Formula & Space group & Theory & Mean bond length between the Au site and its 4 nearest neighbours [angstrom] \\
\hline
Au2CdSiSe3Te & Cm & HSE06 hybrid DFT & 2.689 \\